crystal	space group	system	method	remark	theoretical shear strength at the first true-stress peak [GPa]
SrF2 (strontium fluoride)	No. 225	fluorite-type structure, in shear on (001) along [100], other stresses relaxed	RPBE	the same calculation in r2SCAN missed its lab check; in r2SCAN an instability sets in before the peak	6.33